{"compound": "aluminum nitride AlN", "system": "neutral Al monovacancy (V_Al) in a sheet, 32-atom supercell", "method": "HSE03", "remark": "doubtful", "computed largest energy gap near the Fermi level [eV]": 1.611}
{"compound": "ordered Mg0.5Zn0.5Te", "space_group": "R3m, rhombohedral", "system": "(11-20) facet, 8.8 Å slab", "method": "PBEsol", "specific surface energy [J/m²]": 0.32}
{"compound": "α-CdSO4", "system": "In on the Cd site (In_Cd), sublattice concentration 1/4", "method": "AM05+U", "remark": "doubtful", "net spin magnetization integrated over the cell [μB]": 0.331, "largest local spin magnetic moment μ_spin [μB]": 0.150}
{"compound": "ZrTi3N4", "space_group": "R-3m", "system": "(11-20) surface, 7.7 Å film", "method": "r²SCAN", "mean density of states in a window of roughly ±0.2 eV centred on E_F [states/eV per atom]": 0.467}
{"compound": "MoOSe", "space_group": "P2_13, cubic", "system": "neutral Mo-on-Se antisite defect (Mo_Se), 24-atom supercell, referenced to the pure elements", "method": "r²SCAN+rVV10", "remark": "doubtful: it includes the strain energy of another functional's geometry", "ΔE_f [eV]": 2.39}
{"compound": "ScGe2SbTe5", "space_group": "P3m1, trigonal", "system": "neutral Te monovacancy (V_Te) (next to 3 Sb), 36-atom supercell, referenced to the pure elements", "method": "r²SCAN+rVV10", "remark": "doubtful", "ΔE_f [eV]": 1.84}
{"compound": "PdAu intermetallic", "space_group": "P4/nmm, tetragonal", "system": "(110) facet, 6.1 Å slab", "method": "r²SCAN", "workfunction [eV]": 5.18}
{"compound": "tetragonal MgF2", "method": "r²SCAN", "formation enthalpy [eV per atom]": -3.88, "lab value": "formation enthalpy = -1124.2 kJ/mol (sellaite, 298.15 K)"}